{"formula": "W", "sg": "Im-3m", "case": "(111) surface, 5.5 Å film", "experiment": "W (Im-3m): mean surface energy 2.9 J/m² (crystal-vapor)", "xc": "PBE", "remark": "doubtful: it includes the strain energy of another functional's geometry", "surface formation energy [J/m2]": 3.61}
{"formula": "wurtzite lithium chloride", "case": "(11-20) surface, 5.9 Å film", "xc": "r²SCAN+D4", "remark": "doubtful: it includes the strain energy of another functional's geometry", "surface formation energy [J/m2]": 0.29}
{"formula": "orthorhombic PdNiGeSi", "sg": "Pmn21", "case": "(100) surface, 10.3 Å film", "xc": "PET-OMat-S (machine-learned potential)", "surface formation energy [J/m2]": 1.22}
{"formula": "orthorhombic MoCo2B4", "sg": "Immm", "case": "(001) surface, 6.2 Å film", "xc": "LDA", "surface formation energy [J/m2]": 2.93}
{"formula": "indium vanadate-V", "case": "(010) surface, 11.5 Å film", "xc": "PBE", "surface formation energy [J/m2]": 0.44}
{"formula": "cubic gold diantimonide (AuSb2)", "sg": "Pa-3", "case": "(001) surface, 13.6 Å film", "xc": "MACE-MPA-0 (machine-learned potential)", "surface formation energy [J/m2]": 0.34}
{"formula": "hexagonal Ga3PAs2", "sg": "P63mc", "case": "(10-10) surface, 3.4 Å film", "xc": "PBEsol", "surface formation energy [J/m2]": 0.53}
{"formula": "rutile TiO2", "sg": "P42/mnm", "case": "(001) surface, 7.4 Å film", "experiment": "TiO2 (rutile, P42/mnm): mean surface energy 2.2 J/m² (surface enthalpy)", "xc": "Buckingham (force field)", "surface formation energy [J/m2]": 2.44}
{"formula": "BiS2", "sg": "C2/m", "case": "(001) surface, 22.0 Å film", "xc": "PBEsol", "remark": "doubtful: it includes the strain energy of another functional's geometry", "surface formation energy [J/m2]": 0.20}
{"formula": "B1 aluminum nitride", "case": "(110) surface, 7.2 Å film", "xc": "SCAN", "remark": "doubtful: it includes the strain energy of another functional's geometry", "surface formation energy [J/m2]": 3.62}
{"formula": "rhombohedral NiCu4", "sg": "R-3m", "case": "(10-11) surface, 4.3 Å film", "xc": "EAM (force field)", "surface formation energy [J/m2]": 2.40}
{"formula": "orthorhombic PtNiGe2", "sg": "Pmn21", "case": "(010) surface, 5.6 Å film", "xc": "PBE", "surface formation energy [J/m2]": 1.24}
{"formula": "tetragonal TiRu2Al", "sg": "P4/mmm", "case": "(110) surface, 10.7 Å film", "xc": "PBEsol", "surface formation energy [J/m2]": 2.66}
{"formula": "tetragonal RuCuAl4", "sg": "I422", "case": "(100) surface, 11.9 Å film", "xc": "rev-vdW-DF2", "remark": "doubtful: it includes the strain energy of another functional's geometry", "surface formation energy [J/m2]": 1.79}
{"formula": "rhombohedral Bi4Te2Se", "sg": "R-3m", "case": "(11-20) surface, 6.6 Å film", "xc": "PBE", "remark": "doubtful: it includes the strain energy of another functional's geometry", "surface formation energy [J/m2]": 0.42}
{"formula": "trigonal MgZnSe2", "sg": "P3m1", "case": "(11-20) surface, 8.3 Å film", "xc": "PET-MAD-S 1.6 (machine-learned potential)", "surface formation energy [J/m2]": 0.43}
{"formula": "tetragonal FeCoNi", "sg": "I4mm", "case": "(100) surface, 4.9 Å film", "xc": "MACE-MPA-0 (machine-learned potential)", "surface formation energy [J/m2]": 2.42}
{"formula": "cubic niobium monocarbide", "case": "(001) surface, 9.0 Å film", "experiment": "NbC (Fm-3m): mean surface energy 2.35 J/m²", "xc": "PET-OMAD-S (machine-learned potential)", "surface formation energy [J/m2]": 1.44}
{"formula": "monoclinic In2Ga3As5", "sg": "C2", "case": "(100) surface, 18.5 Å film", "xc": "PBE+D3", "remark": "doubtful: it includes the strain energy of another functional's geometry", "surface formation energy [J/m2]": 0.88}
{"formula": "tetragonal lanthanum copper oxyselenide (LaCuOSe)", "sg": "P4/nmm", "case": "(100) surface, 8.1 Å film", "xc": "SevenNet-0 (machine-learned potential)", "surface formation energy [J/m2]": 0.63}
{"formula": "rhombohedral copper chromium disulfide (CuCrS2)", "sg": "R3m", "case": "(11-20) surface, 3.5 Å film", "xc": "PBEsol", "surface formation energy [J/m2]": 0.56}
{"formula": "beta-silicon nitride", "case": "(0001) surface, 7.3 Å film", "experiment": "Si3N4 (phase not stated): mean surface energy 1.8 J/m² (powder, clean, not oxidised)", "xc": "PBE", "surface formation energy [J/m2]": 2.65}
{"formula": "rock-salt lead selenide", "sg": "Fm-3m", "case": "(001) surface, 9.2 Å film", "xc": "PET-OMat-S (machine-learned potential)", "surface formation energy [J/m2]": 0.21}
{"formula": "tetragonal Sr2HfZrO6", "sg": "I4/m", "case": "(100) surface, 5.7 Å film", "xc": "PBEsol", "surface formation energy [J/m2]": 1.13}
{"formula": "delta′-niobium nitride", "case": "(11-20) surface, 5.9 Å film", "xc": "PET-OMAD-S (machine-learned potential)", "surface formation energy [J/m2]": 2.51}
{"formula": "orthorhombic ZrMoIr2Si2", "sg": "Pmc21", "case": "(010) surface, 14.5 Å film", "xc": "MACE-MPA-0 (machine-learned potential)", "surface formation energy [J/m2]": 2.35}
{"formula": "orthorhombic HInO2", "sg": "Pmn21", "case": "(110) surface, 13.6 Å film", "xc": "LDA", "remark": "doubtful: it includes the strain energy of another functional's geometry", "surface formation energy [J/m2]": 1.13}
{"formula": "orthorhombic Ni2CuSn", "sg": "Ama2", "case": "(100) surface, 8.5 Å film", "xc": "revPBE", "remark": "doubtful: it includes the strain energy of another functional's geometry", "surface formation energy [J/m2]": 0.89}
{"formula": "orthorhombic PtPdSi2", "sg": "Pmc21", "case": "(010) surface, 12.0 Å film", "xc": "PET-MAD-S 1.6 (machine-learned potential)", "surface formation energy [J/m2]": 2.03}
{"formula": "rhombohedral Ca2NI", "sg": "R-3m", "case": "(11-20) surface, 3.8 Å film", "xc": "PBEsol", "surface formation energy [J/m2]": 0.44}
{"formula": "trigonal Cs2PtC2", "sg": "P-3m1", "case": "(11-20) surface, 11.2 Å film", "xc": "PBE", "remark": "doubtful: it includes the strain energy of another functional's geometry", "surface formation energy [J/m2]": 0.23}
{"formula": "tetragonal sodium tetrathiostannate (Na4SnS4)", "sg": "P-421c", "case": "(001) surface, 10.4 Å film", "xc": "PBE", "remark": "doubtful: it includes the strain energy of another functional's geometry", "surface formation energy [J/m2]": 0.40}